Computed values

1. LaSbS (space group P4/nmm): r2SCAN+rVV10 energy of formation -1.85 eV per atom
2. GeP2S (space group Pmn21): DFT-HSE06 calculated band gap 1.00 eV
3. orthorhombic Sc5Rh2In4 (space group Pbam, no. 55): DFT-r2SCAN energy of formation -0.77 eV per atom
4. Sr2NiIrO6 (space group C2/m): r2SCAN+U density 7.12 g/cm³, energy above competing phases -39 meV/atom
5. tetragonal SrSnGe2 (space group P4/mmm, no. 123): DFT-PBEsol net moment 0.00 μB per atom
6. orthorhombic SnP2Se6 (space group Fdd2, no. 43): r2SCAN+rVV10 lowest optical vibration at Γ 22 cm⁻¹, highest vibration at Γ, with the longitudinal shift 495 cm⁻¹
7. orthorhombic Tl3I2Br (space group Cmmm, no. 65): r2SCAN+rVV10 energy of formation -0.76 eV per atom
8. K3Nb3O6(BO3)2 (space group P31m): at 0 K, r2SCAN largest clamped Pockels coefficient r 35.92 pm/V, clamped n³r in the best direction 289.0 pm/V, largest clamped n³r over the permittivity along the field 14.54 pm/V
9. trigonal ThAu2P2 (space group P-3m1, no. 164): DFT-r2SCAN energy of formation -0.75 eV per atom
10. SnAs2S (space group Pmn21), gap: HSE06, wavelength: 589, thickness: 500: an independent-particle absorption spectrum (r2SCAN+rVV10, shifted to HSE06's gap) calculated height of the onset of absorption above the band gap 0.21 eV, spread of the onset of absorption between polarisations 0.22 eV, absorption coefficient at 589 nm 18.12 per μm, limiting solar efficiency of a film 500 nm thick 23.7 %, refractive index at 589 nm 4.42, birefringence at 589 nm 0.776
11. rhombohedral CsI3O2 (space group R-3m, no. 166): r2SCAN+rVV10 net moment 0.00 μB per atom
12. orthorhombic SrSeS (space group Ima2, no. 46): a calculation of effective masses (r2SCAN on HSE06+D3's structure, without spin-orbit coupling) hole mass in the lightest direction 0.36 mₑ, hole mass in the heaviest direction 2.07 mₑ, holes' distance to the next band at their edge 1.25 eV, electrons' least distance to the next band, among the states near their edge 0.27 eV, holes' least distance to the next band, among the states near their edge 1.15 eV
13. hexagonal BaMgHg (space group P6_3/mmc, no. 194): DFT-r2SCAN volume 34.1 Å³ per atom
14. orthorhombic CrSBr (chromium sulfide bromide) (space group Pmmn, no. 59): DFT-r2SCAN energy of formation -1.08 eV per atom
15. trigonal SrMnZnAs2 (space group P3m1, no. 156): DFT-HSE06 calculated least direct gap 1.30 eV
16. CaGaAlO4 (space group Imma): DFT-HSE06 energy of formation -2.62 eV per atom